First-principles data

- BaO6Pb2Sr [P4mm]: r2SCAN meta-GGA density of states within about 0.2 eV of the Fermi level 0.191 states/eV per atom
- AgCuNiSn [Pmn21]: MS2 density of states within about 0.2 eV of the Fermi level 0.434 states/eV per atom
- BaNb3O6 [R3m]: r2SCAN meta-GGA density of states within about 0.2 eV of the Fermi level 0.316 states/eV per atom
- C2Ge3Si [P3m1], P = 0.5 GPa: rVV10 density of states within about 0.2 eV of the Fermi level 0.286 states/eV per atom
- In2NSb [P-4m2]: vdW-DF-cx (remark: doubtful) density of states within about 0.2 eV of the Fermi level 0.409 states/eV per atom
- NbPtSe4 [P2/m]: revTPSS density of states within about 0.2 eV of the Fermi level 0.600 states/eV per atom
- Na2F [P-3m1]: DFT (PBE) (remark: doubtful: the cell isn't fully relaxed) density of states within about 0.2 eV of the Fermi level 0.163 states/eV per atom, mean Fermi velocity 8.088 10⁵ m/s
- N5Ti2VZr2 [R-3m]: r2SCAN+rVV10 density of states within about 0.2 eV of the Fermi level 0.458 states/eV per atom
- SbNbS4 [Cm]: r2SCAN+D3(BJ) density of states within about 0.2 eV of the Fermi level 0.184 states/eV per atom
- Br3Ti, 2D form, uniaxial strain of -1.5% parallel to the shortest primitive vector: DFT (PBE) density of states within about 0.2 eV of the Fermi level 0.420 states/eV per atom, spin polarisation near the Fermi level 99.88 %, largest spin moment on one atom 0.737 μB, energy relative to the unstrained cell 0.728 meV/atom, uniaxial stress, positive in tension -0.412 N/m
- C2N3Zr5 [C2/m], +1.5% strain along [100], no Poisson relaxation: r2SCAN+rVV10 density of states within about 0.2 eV of the Fermi level 0.271 states/eV per atom
- CHf2N [R-3m], (0001) in-plane biaxial strain of -3%: DFT (PBE) density of states within about 0.2 eV of the Fermi level 0.228 states/eV per atom, mean Fermi velocity 8.926 10⁵ m/s